{"compound": "hexagonal La2O3", "space_group": "P-3m1", "system": "Ti on La's site, net spin 0 μB at charge +1 and 1 μB at charge 0", "method": "DFT (r2SCAN)", "remark": "such energies were too low in their lab check", "vertical photoionization energy for electron emission from charge state 0 [eV]": 1.89}